First-principles data

Ni at the Σ13 (431)[-111] symmetric tilt grain boundary in fcc Cu (substituting on the most open Cu site, one solute atom per 0.98 nm²) was studied in r2SCAN meta-GGA (remark: this method missed its lab check), where its segregation energy relative to a substitutional site in bulk Cu (negative = favorable segregation) equals 0.20 eV.
In at the coincidence boundary between Cu (111) and hexagonal wurtzite AlN (0001) terminated by Al (most compressed Cu site substituted (one solute per 0.72 nm²), 13:9 commensurate cells, misorientation 13.9°, AlN strains -2.2% and -2.2%) was studied in r2SCAN meta-GGA (remark: not checked against measurements; an idealized interface, with no sites tried inside the AlN), where its segregation energy relative to a substitutional site in bulk Cu (negative = favorable segregation) equals 0.11 eV.
Si at the Ta-terminated Cu(111)/B1-TaN(111) coincidence interface (most compressed Cu site substituted (one solute per 0.72 nm²), 13:9 commensurate cells, misorientation 13.9°, TaN strains -2.3% and -2.3%) was studied in r2SCAN meta-GGA (remark: not checked against measurements; an idealized interface, with no sites tried inside the TaN; the partner has distorted), where its segregation energy relative to a substitutional site in bulk Cu (negative = favorable segregation) equals -0.58 eV.